We ran r2SCAN+U on CaIn2CrF6 in Pmmn, No. 59 and found that its mean Ca Bader volume is 11.7 Å3, its mean In Bader volume is 27.7 Å3, its mean Cr Bader volume is 11.2 Å3 and its mean F Bader volume is 14.8 Å3.